## Pt at the coincidence interface of Mo(110) with Ti-terminated TiN(111), one solute atom per 0.98 nm², matched at 14:13 surface cells, rotated by 0.8°, TiN strained by 0.2% and -2.7%
RPBE results
remark: the same calculation in r2SCAN missed its lab check; an idealized interface, with no sites tried inside the TiN
Rice-Wang change in the work of separation per solute atom (negative if embrittling) (solute on the Mo fracture surface): -0.32 eV

## Ti substituting for Si at the coincidence interface of tetragonal WSi2(110) with Ti-terminated TiN(111), one solute atom per 0.71 nm², matched at 4:9 surface cells, rotated by 0.2°, TiN strained by 1.2% and 0.4%
DFT (PBEsol) results
remark: the same calculation in r2SCAN missed its lab check; an idealized interface, with no sites tried inside the TiN; the conductor would break within itself first
Rice-Wang change in the work of separation per solute atom (negative if embrittling) (solute on the WSi2 fracture surface): -0.97 eV

## interstitial B at the Σ3 (111)[1-10] symmetric tilt grain boundary in fluorite NiSi2, one solute atom per 0.88 nm²
RPBE results
remark: not checked against measurements; on the faces it's nearly two separate defects
Rice-Wang change in the work of separation per solute atom (negative if embrittling) (solute left where the cleavage finds it): 1.17 eV

## Pt at the coincidence interface of Cu(111) with Ti-terminated TiN(111), one solute atom per 0.66 nm², matched at 4:3 surface cells, rotated by 30°, TiN strained by -2.4% and -2.4%
DFT (PBEsol) results
remark: the same calculation in r2SCAN missed its lab check; an idealized interface, with no sites tried inside the TiN; the conductor would break within itself first
Rice-Wang change in the work of separation per solute atom (negative if embrittling) (solute on the TiN fracture surface): 0.03 eV